[hybrid DFT (HSE06)] Br4 K1 Na1 Tl2 (space group P2/m, #10), Cd-on-Tl substitution (site 1 of 2), site fraction 1/8: calculated max. energy gap near E_F = 1.468 eV, calculated energy gap between occupied and unoccupied states = 1.259 eV, net spin magnetic moment per cell = 1 μ_B, maximum atom-resolved spin moment = 0.340 μ_B
[DFT (PBEsol)] Cd4SSe3 (space group P3m1), Ag substituting for Cd (site 3 of 8), 1 in 24 (remark: doubtful: the moment doesn't fit the electron count, so bands are partly filled on this k-mesh): calculated max. energy gap near E_F = 0.306 eV, calculated energy gap between occupied and unoccupied states = 0.000 eV